DFT results

Q: What does r²SCAN+rVV10 give for the etch step (*Si)3SiF + CF3(g) → (*Si)2SiF(CF3) + *Si• (CF3• breaking the Si-Si back bond) on Si(111) whose top-layer Si atoms each carry one F (1.15 nm² supercell) (remark: not checked against measurements; its electronic state is in doubt)?
A: The reaction energy ΔE_r from the isolated reactants to the product is -0.14 eV.

Q: What does rev-vdW-DF2 give for the reaction AlH(CH3)2* → AlH(CH3)* + CH3* on Al-terminated θ-CuAl2(001) precovered with 15.7 Al per nm² (supercell area of 1.46 nm²) (remark: this method puts whole depositions too far uphill)?
A: The surface reaction energy ΔE, each adsorbate in its own cell is -0.15 eV.